First-principles data

## an extra C atom in amorphous Ti47N33O20, mean over cells, without zero-point energy
RPBE on rescaled r²SCAN geometries results
remark: not checked against measurements; an unconverged hop may be higher; the chain of hops may not join up in DFT; for H in metallic glasses such barriers are mostly above the measured ones; a learned potential made the glass
activation energy of permeation (per atom, from diamond): 3.27 eV

## H-terminated Ge(100)-(2×1) with one H per dimer atom, reaction Ge-H* + AlCl3 → Ge-AlCl2* + HCl (ligand exchange on a hydrogen-ended surface), 1.28 nm² cell
transition-state theory on ωB97M-V//r²SCAN+rVV10 results
remark: not checked against measurements; a higher saddle may lie on the way; other bonds change too
log10 of the rate of crossing the barrier in s⁻¹ (from the gas at 1 Torr, per free site, 200 °C): -6.2
log10 of the rate of crossing the barrier in s⁻¹ (from the gas at 1 Torr, per free site, 300 °C): -4.8
log10 of the rate of crossing the barrier in s⁻¹ (from the gas at 1 Torr, per free site, 400 °C): -3.7
log10 of the rate constant of crossing the barrier in s⁻¹ (from the adsorbed state, 100 °C): -8.6
log10 of the rate constant of crossing the barrier in s⁻¹ (from the adsorbed state, 200 °C): -4.0
log10 of the rate constant of crossing the barrier in s⁻¹ (from the adsorbed state, 300 °C): -1.0

## single silver adatom at a close-packed step of Au(100)
transition-state theory on PBEsol with r²SCAN+rVV10's prefactor results
remark: the same calculation in r2SCAN+rVV10 missed its lab check on barriers
rate per path of hopping along the step's foot (25 °C): 740000 s⁻¹
rate per path of hopping along the step's foot (100 °C): 1.6e+07 s⁻¹
rate per path of hopping along the step's foot (250 °C): 5.1e+08 s⁻¹
rate per path of hopping along the step's foot (400 °C): 3.5e+09 s⁻¹

## non-crystalline InGaZnO₄ formed by cooling at 3 kelvin per picosecond, H atom (neighbours Ga at 1.61 Å (which has 3 O), In at 2.02 Å (4 O); nearest O at 2.40 and 2.51 Å) at an O vacancy with one H 4.1 Å away (charge 0; as H on metal; the missing O was bonded to 1 In, 1 Ga and 1 Zn; the metals nearest to the vacant site are In at 2.2 Å, Zn at 2.3 Å, In at 2.5 Å, Zn at 2.5 Å and Zn at 3.2 Å)
r²SCAN results
remark: not checked against measurements; a learned potential made the glass; the structure isn't a minimum in HSE06; it may ionize in a larger cell; this form is never the stable one in HSE06
isotropic ¹H hyperfine coupling: 14.6 MHz
principal ¹H hyperfine value (smallest in size): 13.5 MHz
principal ¹H hyperfine value (middle in size): 14.0 MHz
principal ¹H hyperfine value (largest in size): 16.4 MHz

## wurtzite GaN (P63mc), Cd on Ga's site next to Zn on Ga's site, charge -1, spin 1/2, about C1 symmetry, nucleus: Cd with 4 N at 2.15 to 2.22 Å, part of the defect, 2.22 Å from the atom with the most spin
PBEsol on HSE06 geometries results
net spin on the atom (in its Voronoi cell): 0.039 electrons

## hydroxylated (101) face of α-cristobalite SiO₂ with 4.9 OH nm⁻² present as single silanols, band of the antisymmetric Si-O stretch of O bonded to two Si (one mode per cell) at the reacting site after the step O-SiMe3* + SiH2Cl2 → O-SiH2Cl* + SiMe3Cl (earlier: SiMe3(NMe2) binds at O-H and loses NMe2 as HNMe2), 1.6 nm² cell
GGA-PBEsol results
remark: the product may have lower forms
mean length of the stretching bonds: 1.621 Å

## Bi_Ti in a-TiB₂, mean over sites
PBEsol on r²SCAN geometries results
remark: not checked against measurements; a learned potential made the glass; some hops differ from the host atom's; sites were chosen for an easy hop of the host's atom
binding energy to a neighbouring Ti vacancy (positive if they attract): 1.10 eV

## polar orthorhombic (Pca21) Hf₀.₂₅Zr₀.₇₅O₂ with Ti on 3.12% of the cation sites, stress-free, one quasi-random Zr24Hf7TiO64 cell, uniform polarization reversal with the polar and spacer layers swapping roles
r²SCAN+rVV10 results
remark: not checked against measurements; another path to the same state is lower
switching barrier: 91.9 meV per formula unit

## bare tetragonal SrTiO3(001), TiO2-ended, ordered monolayer of the thiol C6H6S (R-SH → RS* + H*, R = phenyl, H* on a surface anion), 2.2 molecules per nm², 2 per cell
rev-vdW-DF2 results
remark: not checked against measurements
reaction energy per molecule (from the uncoated surface and the gas, negative if favourable): -1.65 eV
reaction energy per area (from the uncoated surface and the gas, negative if favourable): -3.6 eV/nm²

## bilayer of MoSiGeN4 (N-Ge-N-Mo-N-Si-N from the bottom) on MoSiGeN4 (N-Si-N-Mo-N-Ge-N from the bottom) sliding from AbBcBbA BcCaCcB to AbBcBbA CaAbAaC stacking, sites lettered from the bottom, anions in capitals
optB86b-vdW results
remark: the same calculation in r2SCAN+rVV10 missed its lab check
width of a shear domain wall (Frenkel-Kontorova model): 6.79 nm

## indium phosphide, In-site vacancy neighboring a P-on-In antisite defect (V_In–P_In), charge 0, spin 1/2, about Cs symmetry
r²SCAN on HSE06 geometries results
remark: a lower, rearranged state exists
net spin on all the In atoms: 0.04 electrons
net spin on all the P atoms: 0.96 electrons

## interstitial H near the interface of pseudomorphic Al0.5Ga0.5N on GaN(0001), 2.4 Å into the Al0.5Ga0.5N from interface 1, the Ga face, (0001), of GaN against Al0.5Ga0.5N, bonded to 1 N at charge +1, bonded to 1 Al + 2 Ga at charge -1
r²SCAN results
remark: one site in one model; a metastable level in HSE06; the same calculation in HSE06 missed its lab check
transition level above valence band of GaN (0/-1): 1.34 eV

## monoclinic zirconia (P2₁/c), Os replacing Zr (Os_Zr), charge -1, spin 1/2, about C1 symmetry, nucleus: O with 1 Os at 2.01 Å and 2 Zr at 2.01 to 2.15 Å, 2.01 Å from the atom with the most spin
DD-PBE0 on HSE06 geometries results
isotropic ¹⁷O hyperfine coupling a: -2.98 MHz
axial ¹⁷O hyperfine coupling b (A∥ = a + 2b): -6.29 MHz
quadrupole coupling eQVzz/h of ¹⁷O: -3.24 MHz
net spin on the atom (in its Voronoi cell): 0.044 electrons

## β-Si3N4(0001) with 6.0 NH2 and 6.0 NH per nm², reaction N-H* + N-Ti(NMe2)3* → (N)2Ti(NMe2)2* + HNMe2 (later ligand exchange; following N-H* + Ti(NMe2)4 → N-Ti(NMe2)3* + HNMe2; the grafted Ti is bonded to one NH of the surface), 1.50 nm² cell
r²SCAN+rVV10 results
zero-point correction to the activation barrier: -0.12 eV

## amorphous In-Ga-Zn oxide (In:Ga:Zn = 2:1:2), Ga atom (bonded to 4 O; 2.35 Å from the defect) at an O vacancy holding two H (charge +2; as one H on metal and a hydroxyl; the missing O was bonded to 1 In, 1 Ga and 1 Zn; nearest metals Ga at 1.7 Å, In at 2.3 Å, Zn at 2.4 Å, In at 3.3 Å and Zn at 3.4 Å)
r²SCAN results
remark: such values missed their lab check; a learned potential made the glass
quadrupole coupling C_Q of ⁷¹Ga: 29.2 MHz
field-gradient asymmetry η: 0.45

## aluminum fluoride, PKA on the F sublattice, α-AlF3 structure, bonded to 2 Al, 176-atom cell at 0 K, kicked about 3° off [-1010], 78° from pointing at a bonded neighbour, on a line that passes 0.2 Å from the F atom 3.4 Å ahead
r²SCAN molecular dynamics results
farthest excursion of the struck atom (after a recoil of 11.9 eV): 2.05 Å
farthest excursion of the struck atom (after a recoil of 14.3 eV): 2.16 Å
farthest excursion of the struck atom (after a recoil of 17.2 eV): 2.61 Å
farthest excursion of the struck atom (after a recoil of 18.8 eV): 2.98 Å
farthest excursion of the struck atom (after a recoil of 20.6 eV): 3.58 Å

## N on O's site near the interface of SiO2 on Si(001), 0.3 Å into the Si from interface 2, at a site bonded to 2 Si
HSE results
remark: one site in one model; includes a wider rearrangement of the stack; its depth differs with its charge; this method missed its lab check
effective correlation energy U (charge 0): 0.23 eV

## ordered ZnSe₀.₂₅S₀.₇₅ (P4̄3m), interstitial Fe atom (Feᵢ), an ordered alloy
HSE results
remark: a lower state may be missing; this method missed its lab check on levels
emission width at 300 K (electron capture at charge +2): 0.34 eV

## amorphous In-Ga-Zn oxide (In:Ga:Zn = 3:2:1), O atom (bonded to 2 In and 1 Ga at 1.82 to 2.05 Å), defect-free, quenched sample 8
r²SCAN with semicore states results
remark: such values missed their lab check; a learned potential made the glass
quadrupole coupling C_Q of ¹⁷O: 4.50 MHz

## O at the symmetric Σ9 (221)[11̄0] tilt GB in Ir (fcc), substituting for Ir, 4.51 solute atoms per nm²
r²SCAN + Landauer transport results
remark: this method missed its lab check on pure metals' clean boundaries; may not be converged
specific resistance added to the clean boundary's: 0.328 fΩ m²
specific resistance: 0.963 fΩ m²
mean electron reflection probability: 65.3 %
Landauer conductance per area: 0.6785 ×10¹⁵ S/m²

## rutile TiO2 (P42/mnm), Hg on Ti's site, charge -2, atom: Ti with 6 O at 1.86 to 2.00 Å, 3.0 Å from the defect
r²SCAN results
Bader charge of Ti (ground state): 2.31 e
change in the Bader charge of Ti (from the perfect crystal): -0.03 e

## OH-terminated m-HfO₂(1̄11) (terminal OH: 2.3 nm⁻², bridging OH: 2.3 nm⁻²), O atom (in C3NiO3; bonded to C; one of 3 alike) of the adsorbed product of the step Ni(CO)4 → Ni(CO)3* + CO, coverage 0.76 per nm²
r²SCAN on r²SCAN+rVV10 geometries results
remark: the product may have lower forms; less sure, as electrons probably drifted into a level that the hole pulls down
Bader charge of O (with the core hole, counting its charge): -0.67 e
adsorbate's gain of Bader electrons with the core hole (which overstates the charge transfer): 0.21

## zinc-blende GaP (F-43m), As on Ga's site, net spin 0 μB at charge 0 and 1 μB at charge -1
DD-r²SCAN results
remark: from an extrapolated curve; such values missed their lab check
relaxation energy (charge -1, from the geometry of charge 0): 0.42 eV
Huang Rhys factor (charge -1, from the geometry of charge 0): 43

## an intermediate of the gas-phase ligand exchange Rh(EtCp)(cod) + AlCl3 → Rh(cod)Cl + Al(EtCp)Cl2, singlet, with both the old and the new bonds; cod: 1,5-cyclooctadiene
PW6B95-D3(BJ)//ωB97X-D3(BJ) results
remark: not checked against measurements
enthalpy at 298 K relative to the separated reactants: -54.0 kJ/mol

## shorted capacitor of polar (Pca21) Hf0.5Zr0.5O2 (001) on Ti-ended TiN(111) and under Al(111), 8 cation planes thick, ordered alloy, rock-salt TiN and fcc Al strained to fit the film, abrupt single-domain model, polarization counted from cubic fluorite, polarized toward the top interface
TASK on r²SCAN+rVV10 geometries results
remark: the same calculation in HSE06 missed its lab check; the top electrode is strained by up to 6.9%; an electrode reconstructed
electron barrier (interface that the polarization points away from): 1.31 eV
electron barrier (interface that the polarization points toward): 2.10 eV
hole barrier (interface that the polarization points away from): 4.04 eV
hole barrier (interface that the polarization points toward): 3.26 eV

## sodium at the Σ5 (210)[001] symmetric tilt grain boundary in bcc molybdenum, one solute atom per 0.89 nm²
r²SCAN results
remark: this method missed its lab check
segregation energy from a substitutional site in bulk Mo (negative if bound) (most stable site): -1.09 eV

## clean Ru(0001) single-crystal surface, ordered monolayer of the carboxylic acid C8H8O2 (R-COOH → RCOO* + ½ H2, R = benzyl), 4.54 molecules per nm², 2 per cell
rev-vdW-DF2 results
remark: this kind of calculation missed its lab check; such tilts were far too large
mean tilt of the tails from the surface normal: 55.5 degrees

## H transfer to the surface (SiH₃CH₃* → SiH₂CH₃* + H*) on the Si-terminated CoSi₂(111) slab with a preadsorbed Cl layer of 9.9 atoms nm⁻², 1.12 nm² cell
harmonic transition-state theory on optB88-vdW//rev-vdW-DF2 results
remark: the same calculation in rev-vdW-DF2 missed its lab check on clean surfaces' barriers; the layer has a lower arrangement that the search missed; the surface itself rearranges; the layer rearranges into a higher form than its reference, and a lower one may exist; may include a further rebuilding of the surface
log10 of the reaction probability per collision from the gas (300 °C, if the layer doesn't block it): -22.9

## alpha-alumina (R3̄c), O-site vacancy neighboring Ge replacing Al (V_O–Ge_Al), net spin 0 μB at charge -1 and 1 μB at charge -2
HISS results
remark: such values missed their lab check
vertical photoionization energy (electron release from charge -2): 3.84 eV
vertical emission energy if radiative (hole capture at charge -2): 5.61 eV

## H₂O + Al(OH)₂(NH₂)(H₂O) → NH₃ + Al(OH)₃(H₂O) (in water), undissociated molecules at 1 mol/L in pure water, no explicit solvent
DLPNO-CCSD(T)/CBS//B3LYP-D4 plus ωB97M-V/SMD solvation results
remark: checked against only a few measurements
Gibbs energy of reaction at 25 °C: 25.6 kJ/mol

## the reaction Ti(CH3NCH2)(N(CH3)2)2(Cp)* → Ti(N(CH3)2)2(Cp)* + CH3NCH2* on Si/Ti-terminated C54-TiSi2(131) (axes a < b < c)
harmonic transition-state theory on r²SCAN+rVV10//rev-vdW-DF2 results
remark: the same calculation in rev-vdW-DF2 missed its lab check on barriers; a bond is so stretched that an adsorbate may be little more than its pieces; the barrier may be too low, as DFT didn't follow the whole path; an earlier saddle may be higher
log10 of the forward rate constant in s⁻¹ (200 °C): 8.7
log10 of the forward rate constant in s⁻¹ (300 °C): 9.4
log10 of the forward rate constant in s⁻¹ (400 °C): 9.8

## Al at a Ru site of the [1̄11] Σ7 (321) symmetric tilt grain boundary in RuAl with the CsCl structure, substituting for Ru 1.4 Å from the boundary plane, one antisite atom per 1.00 nm²
r²SCAN results
remark: not checked against measurements
segregation energy from a substitutional site in bulk RuAl (negative if bound): -0.45 eV